First-principles data

Compound & Symmetry & Case & Theory & Remark & IP [eV] \\
\hline
SrZn$_2$As$_2$ & - & film with its surfaces parallel to the (100) planes, about 8 Å thick (on the ordered crystal's own axes), with P for the outermost As & DFT (LDA) & - & 3.43 \\
hexagonal CaAuSb & P6$_3$mc & (11-20) slab, 9.3 Å film & TASK & - & 3.26 \\
orthorhombic Pb$_4$SnSe$_5$ & Immm & (100) slab, 8.6 Å film & DFT-HSE06 & - & 4.82 \\
trigonal LaLuO$_3$ & P3m1 & (11-20) slab, 7.5 Å film & AM05 & - & 3.92 \\
monoclinic InAl$_4$As$_3$Sb$_2$ & C2 & (100) slab, 9.4 Å film & DFT-HSE06 & - & 5.37 \\
CuAsO2 & P-1 & sheet, 3 layers & HSE06+D3(BJ) & - & 5.24 \\
orthorhombic LaCrS$_3$ & Pnma & (001) slab, 19.4 Å film & GAM & - & 4.64 \\
BaRuPtO6 & P312 & (11-20) surface, 10.5 Å film & r²SCAN+rVV10 & - & 5.65 \\
trigonal CaBe$_2$P$_2$ & P-3m1 & (10-11) slab, 8.7 Å film & DFT-r2SCAN & - & 4.01 \\
monoclinic CaSb$_2$O$_4$ & C2/m & two-dimensional structure, 2 layers & EV93 & - & 4.61 \\
orthorhombic BeZn$_2$Te$_3$ & Imm2 & (100) slab, 6.3 Å film & DFT-r2SCAN & - & 5.54 \\
ZrSn3S7Se & Pm & sheet, 1 layer & r²SCAN+D3(BJ) & - & 6.48 \\
trigonal SrRuFeO$_6$ & P312 & (11-20) slab, 7.6 Å film & r²SCAN+rVV10 & - & 6.20 \\
CsLaSTe & R3m & (11-20) surface, 8.9 Å film & DFT-PBEsol & - & 4.11 \\
NbO2I & - & Br substituting for I in a sheet, 25% Br & DFT-PBEsol & doubtful & 5.93 \\
rhombohedral ordered GeS$_{0.5}$Te$_{0.5}$ & R3m & (11-20) slab, 8.0 Å film & DFT-PBEsol & - & 4.81 \\
(11$\bar{2}$0)-oriented trigonal Cs$_{3}$K$_{2}$RbSb$_{2}$ surface & P3m1 & film 9.2 angstroms in thickness & DFT-PBEsol & - & 2.46 \\
CsLiCd3O4 & Cm & (010) surface, 5.6 Å film & DFT-PBEsol & - & 4.58 \\
orthorhombic SnGeSi & Imma & (010) slab, 4.2 Å film, hydrogen-capped & DFT (LDA) & - & 4.22 \\
monoclinic ZrTiS$_2$Se$_2$ & P2/m & two-dimensional structure, 2 layers & HSE06+D3(BJ) & doubtful: this k-mesh is coarse for a metal & 6.02 \\
SrMoF6 & I4/m & (110) surface, 8.7 Å film & DFT-r2SCAN & - & 5.44 \\
monoclinic PbHfO$_3$ & P2$_1$/m & (010) slab, 8.6 Å film & DFT-r2SCAN & - & 5.45 \\
Ba2SiO4 & P21/m & (010) surface, 8.5 Å film & HLE16 & - & 6.54 \\
orthorhombic Cd$_3$S$_2$Se & Fdd2 & (010) slab, 18.8 Å film & DFT-PBEsol & - & 5.88 \\
monoclinic Cd$_3$ZnS$_3$Se & Cm & (010) slab, 6.1 Å film & DFT-r2SCAN & - & 6.25 \\
trigonal Si$_4$CGe$_3$ & P3m1 & (11-20) slab, 7.4 Å film & DFT-HSE06 & - & 5.21 \\
monoclinic BiSe$_2$ & C2/m & two-dimensional structure, 3 layers & DFT (LDA) & - & 5.03 \\
Cs4BeP2 & R-3m & (11-20) surface, 12.0 Å film & DFT-PBEsol & - & 2.23 \\
CdCl2-type MgCl$_2$ & - & two-dimensional structure, 2 layers & HSE06+D3 & - & 9.19 \\
monoclinic Ti$_2$HgBr$_4$ & C2/m & (010) slab, 8.6 Å film & HISS & - & 4.84 \\
monoclinic Pb$_3$SnSe$_2$Te$_2$ & Cm & (010) slab, 4.4 Å film & DFT-PBEsol & - & 4.60 \\
2H-CdI$_2$ & - & two-dimensional structure, 3 layers & LDA+SOC & - & 6.05 \\